Simulation summary

Crystal & Symmetry & Case & expt. & Theory & Remark & Surface energy σ [J m⁻²] \\
\hline
orthorhombic TiMo intermetallic & Cmmm, no. 65 & (010) facet, 11.6 Å slab & - & SevenNet-l3i5 (machine-learned potential) & - & 1.86 \\
orthorhombic AlSb (aluminum antimonide) & Cmcm, no. 63 & (110) facet, 4.2 Å slab & - & PET-OMat-S (machine-learned potential) & - & 0.22 \\
wurtzite GaAs(10-10) surface & - & 3.5 Å slab & GaAs (zinc-blende, F-43m): surface energy 0.86 J/m² ((110) face) & PET-OMAD-S+D3(BJ) (machine-learned potential) & - & 0.75 \\
trigonal Zn$_4$S$_3$Te(11-20) surface & P3m1, no. 156 & 7.8 Å slab & - & PBEsol & - & 0.31 \\
Ta2NbN3 & P-62c & (10-10) surface, 4.5 Å film & - & PBE & - & 3.11 \\
Co & Fd-3m & (111) surface, 13.2 Å film & Co (Fm-3m): mean surface energy 2.282 J/m² (high temperature, near melting point) & MEAM (force field) & - & 1.86 \\
tetragonal SrCaTi$_2$O$_6$ (strontium calcium titanium oxide) & I-42m, no. 121 & (100) facet, 5.4 Å slab & - & PBE & doubtful: it includes the strain energy of another functional's geometry & 0.81 \\
wurtzite CdSe & P63mc & (10-10) surface, 11.2 Å film & - & PET-OMat-S (machine-learned potential) & - & 0.23 \\
FeNi2 & I4/mmm & (001) surface, 15.9 Å film & - & MEAM (force field) & - & 2.09 \\
orthorhombic HfTiSi$_2$ (hafnium titanium silicide) & Pmc2$_1$, no. 26 & (010) facet, 15.4 Å slab & - & SevenNet-l3i5 (machine-learned potential) & - & 2.12 \\
tetragonal LaIr$_2$As$_2$ (lanthanum iridium arsenide) & P4/nmm, no. 129 & (110) facet, 6.5 Å slab & - & PET-OMAD-S (machine-learned potential) & - & 1.02 \\
Al2Pd3 & I4/mmm & (110) surface, 8.7 Å film & - & PBE & - & 1.25 \\